First-principles data

- hexagonal lanthanum hydroxide: GW (G0W0 from r2SCAN) calculated minimum direct band gap 6.49 eV, quasi-particle pole strength at the valence band top 0.78, quasiparticle residue at the bottom of the conduction band 0.85, calculated band gap including spin-orbit coupling 6.49 eV, calculated direct band gap with SOC 6.49 eV
- CsF7HI [#2]: hybrid DFT (HSE06) calculated minimum direct band gap 6.44 eV, calculated band gap including spin-orbit coupling 6.07 eV, calculated direct band gap with SOC 6.07 eV
- AsHO4Tl2 [#1]: hybrid DFT (HSE06) calculated minimum direct band gap 4.25 eV, calculated band gap including spin-orbit coupling 3.36 eV, calculated direct band gap with SOC 4.07 eV
- CH3NdO7S [#76]: hybrid DFT (HSE06) (remark: 4f levels left out) calculated minimum direct band gap 6.45 eV
- C14H26Cl8Cu2N4O2 [#2]: hybrid DFT (HSE06) calculated minimum direct band gap 3.31 eV
- PbZnCoF6 [P-31c]: hybrid DFT (HSE06) calculated minimum direct band gap 5.00 eV, calculated band gap including spin-orbit coupling 4.66 eV
- ZnBeSe2 [Pna21]: GW (G0W0 from r2SCAN) calculated minimum direct band gap 4.12 eV, quasi-particle pole strength at the valence band top 0.80, quasiparticle residue at the bottom of the conduction band 0.81, calculated band gap including spin-orbit coupling 4.00 eV, calculated direct band gap with SOC 4.00 eV
- Cu3NbS2Te2 [#35]: hybrid DFT (HSE06) calculated minimum direct band gap 2.20 eV, calculated band gap including spin-orbit coupling 1.63 eV, calculated direct band gap with SOC 2.19 eV
- O6Rb3Sr2Ta [#12]: hybrid DFT (HSE06) calculated minimum direct band gap 4.86 eV, calculated band gap including spin-orbit coupling 4.85 eV, calculated direct band gap with SOC 4.86 eV
- Na2O7SrU2 [#139]: hybrid DFT (HSE06) calculated minimum direct band gap 3.85 eV
- Ca3B2N4 [C2/m]: DFT (r2SCAN) calculated minimum direct band gap 3.53 eV
- O6RaRu2 [#162]: hybrid DFT (HSE06) calculated minimum direct band gap 2.26 eV
- NaO2V [#12]: hybrid DFT (HSE06) calculated minimum direct band gap 3.03 eV
- CoLaN3 [#2]: hybrid DFT (HSE06) calculated minimum direct band gap 1.89 eV
- RbKAg2Br4 [I222]: hybrid DFT (HSE06) calculated minimum direct band gap 3.37 eV, calculated band gap including spin-orbit coupling 2.57 eV
- C10H24Br6Ga2P2 [#2]: r2SCAN+rVV10 calculated minimum direct band gap 4.58 eV
- C15H9BrMnN3O3 [P-1]: hybrid DFT (HSE06) calculated minimum direct band gap 3.04 eV, calculated band gap including spin-orbit coupling 2.97 eV
- double perovskite Ba2DyO6Re: hybrid DFT (HSE06) (remark: 4f levels left out) calculated minimum direct band gap 1.28 eV
- Co3H2O10RaV2 [#166]: hybrid DFT (HSE06) calculated minimum direct band gap 3.82 eV, calculated band gap including spin-orbit coupling 3.69 eV
- Te2SeO7 [Pmn21]: GW (G0W0 from r2SCAN) calculated minimum direct band gap 5.38 eV, quasi-particle pole strength at the valence band top 0.78, quasiparticle residue at the bottom of the conduction band 0.81, calculated band gap including spin-orbit coupling 5.18 eV, calculated direct band gap with SOC 5.31 eV
- F7K2TlZn2 [#139]: hybrid DFT (HSE06) calculated minimum direct band gap 5.76 eV, calculated band gap including spin-orbit coupling 5.44 eV, calculated direct band gap with SOC 5.51 eV
- O20V5W3 [#1]: hybrid DFT (HSE06) calculated minimum direct band gap 1.95 eV, calculated band gap including spin-orbit coupling 1.76 eV
- NaY2TaO6 [R3]: hybrid DFT (HSE06) calculated minimum direct band gap 6.21 eV, calculated band gap including spin-orbit coupling 6.13 eV, calculated direct band gap with SOC 6.15 eV
- F12K2RuZn3 [#166]: hybrid DFT (HSE06) calculated minimum direct band gap 2.63 eV